Computed values

When a single oxygen vacancy with an added SH unit near the amorphous SiO2/amorphous InGaZnO4 heterointerface (at a depth of 1.3 Å in amorphous InGaZnO4 from interface 1) is calculated with HSE06 (remark: one site in one model; a metastable level; the glass itself may hold the carrier; the passivant doesn't stay bonded at the defect; includes a wider rearrangement of the stack; this method missed its lab check), the thermodynamic transition level ε(+3/+2) relative to the valence band maximum of amorphous InGaZnO4 is 2.46 eV and the thermodynamic transition level ε(+2/+1) relative to the valence band maximum of amorphous InGaZnO4 is 0.98 eV.
We ran HISS on N-decorated O vacancy near the interface of amorphous Al2O3 on amorphous InGaZnO4 (at a depth of 0.2 Å in amorphous InGaZnO4 from interface 1) (remark: one site in one model; the glass itself may hold the carrier; the defect moves or rebonds away from this site; includes a wider rearrangement of the stack; its depth differs with its charge; the same calculation in HSE06 missed its lab check) and found that its thermodynamic transition level ε(+5/0) relative to the valence band maximum of amorphous InGaZnO4 is 2.75 eV and its thermodynamic transition level ε(+4/-1) relative to the valence band maximum of amorphous InGaZnO4 is 2.90 eV.